MgCdAs4 (space group F222), 1 + 1 superlattice
functional: DFT (PBEsol)
transverse speed of sound in a polycrystal: 1.879 km/s
elastic Debye temperature: 216.7 K

ZnPt2In (space group Pmm2, #25), lattice fixed to that of MgPt2In
functional: DFT (r2SCAN)
remark: without LO-TO splitting
highest zone-center phonon frequency: 170 cm-1